{"compound": "gas-phase dissociative ionization e⁻ + ZrF(NMe2)2 → Zr(NMe2)2 + F⁺ + 2 e⁻", "method": "r2SCAN-D4//ωB97X-D3(BJ)", "remark": "not checked against measurements; a ground state's spin is unsure", "thermochemical threshold energy at 0 K [eV]": 24.47}
{"compound": "the gas-phase dissociative ionization e⁻ + HfMe(NMe2) → Hf(NMe2) + CH3⁺ + 2 e⁻", "method": "B2GP-PLYP-D3(BJ)//ωB97X-D3(BJ)", "remark": "not checked against measurements; the spin-orbit correction may lower a closed shell slightly too much", "thermochemical threshold energy at 0 K [eV]": 12.79}
{"compound": "gas-phase dissociative electron attachment e⁻ + CuMe2 → CuMe + CH3⁻", "method": "CCSD(T)//ωB97X-D3(BJ)", "remark": "not checked against measurements", "thermochemical threshold energy at 0 K [eV]": 1.05}
{"compound": "gas-phase dissociative ionization e⁻ + Ir(EtCp)2 → Ir(EtCp) + EtCp⁺ + 2 e⁻", "method": "B2GP-PLYP-D3(BJ)//ωB97X-D3(BJ)", "remark": "not checked against measurements; a ground state's spin is unsure", "thermochemical threshold energy at 0 K [eV]": 12.74}
{"compound": "gas-phase dissociative ionization e⁻ + AsH2(NHMe) → AsH(NHMe)⁺ + H + 2 e⁻", "method": "ωB97M-V//ωB97X-D3(BJ)", "remark": "not checked against measurements", "thermochemical threshold energy at 0 K [eV]": 9.88}
{"compound": "dissociative attachment process e + WHF₄ → F + WHF₃⁻ in the gas phase", "method": "B2GP-PLYP-D3(BJ)//ωB97X-D3(BJ)", "remark": "not checked against measurements; a ground state's spin is unsure", "thermochemical threshold energy at 0 K [eV]": 3.48}
{"compound": "gas-phase DEA reaction PH₂Cl + e⁻ → PHCl + H⁻", "method": "r2SCAN-D4//ωB97X-D3(BJ)", "remark": "not checked against measurements", "thermochemical threshold energy at 0 K [eV]": 2.43}
{"compound": "dissociative attachment process e + NiBr(NH₂) → Br + Ni(NH₂)⁻ in the gas phase", "method": "r2SCAN-D4//ωB97X-D3(BJ)", "remark": "not checked against measurements; a ground state's spin is unsure", "thermochemical threshold energy at 0 K [eV]": 3.06}
{"compound": "gas-phase ion-pair formation e⁻ + SiMe(NMe2)3 → SiMe(NMe2)2⁺ + NMe2⁻ + e⁻", "method": "B2GP-PLYP-D3(BJ)//ωB97X-D3(BJ)", "remark": "not checked against measurements", "thermochemical threshold energy at 0 K [eV]": 8.75}
{"compound": "the gas-phase dissociative ionization e⁻ + Mo(CO)5(OH2) → Mo(CO)5⁺ + H2O + 2 e⁻", "method": "PBE0-D3(BJ)//ωB97X-D3(BJ)", "remark": "not checked against measurements", "thermochemical threshold energy at 0 K [eV]": 9.05}
{"compound": "gas-phase ion-pair formation e⁻ + Te(SMe)2 → Te(SMe)⁺ + SMe⁻ + e⁻", "method": "r2SCAN-D4//ωB97X-D3(BJ)", "remark": "not checked against measurements; a ground state's spin is unsure", "thermochemical threshold energy at 0 K [eV]": 8.45}
{"compound": "the gas-phase dissociative ionization e⁻ + InBr2I → InBrI + Br⁺ + 2 e⁻", "method": "B2GP-PLYP-D3(BJ)//ωB97X-D3(BJ)", "remark": "not checked against measurements", "thermochemical threshold energy at 0 K [eV]": 14.76}
{"compound": "the gas-phase dissociative ionization e⁻ + AsF4 → AsF3⁺ + F + 2 e⁻", "method": "PBE0-D3(BJ)//ωB97X-D3(BJ)", "remark": "not checked against measurements", "thermochemical threshold energy at 0 K [eV]": 13.71}
{"compound": "the gas-phase dissociative ionization e⁻ + CBrI2 → CBrI⁺ + I + 2 e⁻", "method": "ωB97M-V//ωB97X-D3(BJ)", "remark": "not checked against measurements", "thermochemical threshold energy at 0 K [eV]": 10.23}
{"compound": "formation of the RuF⁺/F⁻ ion pair in electron collisions with free RuF₂ molecules", "method": "CCSD(T)//ωB97X-D3(BJ)", "remark": "not checked against measurements", "thermochemical threshold energy at 0 K [eV]": 10.13}
{"compound": "gas-phase dissociative electron attachment e⁻ + HfCpF2 → HfF2 + Cp⁻", "method": "PBE0-D3(BJ)//ωB97X-D3(BJ)", "remark": "not checked against measurements; the spin-orbit correction may lower a closed shell slightly too much", "thermochemical threshold energy at 0 K [eV]": 2.71}